DFT results

DFT (r2SCAN) predicts that Ti₄AgGa₇Al₄ (space group P4/mmm) has a formation energy of -0.38 eV/atom.

DFT (r2SCAN) gives Cu11MnSiO4(PO4)3 (space group Pm) a formation energy of -1.36 eV/atom.

r2SCAN+U predicts that Ni₁₉FeO₂₀ (space group C2/c) has a formation energy of -1.24 eV/atom.

DFT (r2SCAN) gives Ti2Cu2GeSi (space group I4mm) a formation energy of -0.52 eV/atom.

hybrid DFT (HSE06) predicts that Se₉S₂ (space group C2) has a formation energy of 0.01 eV/atom.

r2SCAN+rVV10 gives Ta₉S (space group P4/nmm) a formation energy of -0.21 eV/atom.

DFT (r2SCAN) predicts that silver tellurite (space group P2₁/c) has a formation energy of -0.64 eV/atom.

r2SCAN+rVV10 predicts that mercury selenide (space group Pmma) has a formation energy of -0.11 eV/atom. In the lab, HgSe (F-43m) shows a formation enthalpy of -10.4 kcal/mol (298 K).

DFT (r2SCAN) predicts that Ag2MnCrSe4 (space group R3m) has a formation energy of -0.54 eV/atom.

r2SCAN+rVV10 predicts that K4PtSn9 (space group I4mm) has a formation energy of -0.28 eV/atom.

r2SCANh predicts that BiRhTi₄Sn₁₄O₄₀ (space group P-1) has a formation energy of -2.04 eV/atom.

hybrid DFT (HSE06) gives Pb₃ZrO₈ (space group C2/c) a formation energy of -1.44 eV/atom.

r2SCAN+rVV10 gives NiGa2S4 (space group P-3m1) a formation energy of -0.75 eV/atom.

DFT (r2SCAN) predicts that Mo₂RuB₂ (space group P4/mbm) has a formation energy of -0.33 eV/atom.

DFT (r2SCAN) predicts that SrBeGeO₄ (space group Cc) has a formation energy of -2.64 eV/atom.

DFT (r2SCAN) predicts that PrPa2O6 (space group P-3m1) has a formation energy of -3.92 eV/atom.